Ga2PAs (No. 8), +3.6% biaxial strain parallel to (010) | GFN1-xTB (tight binding) | volume 25.6 Å³ per atom
HfCo3B2 (P6/mmm) | DFT-r2SCAN (remark: doubtful) | density of states within about 0.2 eV of the Fermi level 0.343 states/eV per atom
LaIrP (No. 109), -2.25% biaxial strain parallel to (110) | DFT-r2SCAN | lowest optical phonon at the zone centre (negative if imaginary) 75.68 cm⁻¹
LuAlN2 (No. 123), cell parameters taken from ScAlN2 | PET-OMat-S (machine-learned potential) | bulk modulus 294 GPa
Al2AsSb (P3m1), +2% biaxial strain in the (0001) plane | PET-OMAD-S (machine-learned potential) | energy relative to the unstrained cell 7.685 meV/atom | mean in-plane stress, positive in tension 2.314 GPa
MnTe (P63/mmc), at 1 GPa | DFT (LDA) | mean Fermi velocity 3.432 10⁵ m/s | largest spin moment on one atom 4.096 μB [experiment: MnTe (NiAs type, P63/mmc) at ambient pressure: ordered moment = 5 μB (for Mn)]
CoPt2Ni (No. 47), (001) in-plane biaxial strain of -4.5%, no out-of-plane cell relaxation | EAM (force field) | energy relative to the unstrained cell 84.21 meV/atom | mean in-plane stress, positive in tension -25.63 GPa
CdCuCl4 (I-4) | DFT-PBE | volume 29.1 Å³ per atom
β-Cu2HgI4 (No. 121), +1.2% biaxial strain parallel to (100) | DFT-r2SCAN | lattice constant c 12.77 Å | density 5.878 g/cm³ | mean distance to the nearest neighbour 2.649 Å | shortest distance from I to its first shell of neighbours 2.615 Å | longest distance from I to its first shell of neighbours 2.859 Å | strain normal to the (100) plane -1.420 % [experiment: unstrained Cu2HgI4 (I-42m): density = 6.009 g/cm³; unstrained Cu2HgI4 (β, I-42m): a = 6.08, c = 12.218 Å]
Cd2InAs (P63/mmc), at 2 GPa | PET-MAD-S 1.6 (machine-learned potential) | volume 23.5 Å³ per atom
SrFeCO2 (No. 123) | DFT-PBE | lattice constant a 4.055 Å | lattice constant c 3.661 Å | density 5.171 g/cm³ | mean distance to the nearest neighbour 2.090 Å
alpha-cristobalite SiO2 | r²SCAN+D3(BJ) (remark: doubtful: it includes the strain energy of another functional's geometry) | formation energy -3.05 eV per atom [experiment: formation enthalpy = -909.5 kJ/mol (α-cristobalite, 298 K)]